DFT results

Q: What does DFT (PBEsol) give for a (110)-oriented surface of Mn2WSi in No. 225 (10.1 Å film)?
A: The mean nearest-neighbor separation is 2.453 angstrom, the slab thickness between the outermost nuclei is 8.278 angstrom and the separation of the closest pair of atoms is 2.418 angstrom.